When In₂Al₃As₂Sb₃ (space group R3m) is calculated with r²SCAN (remark: without LO-TO splitting), the ω_max(Γ) is 359 cm-1.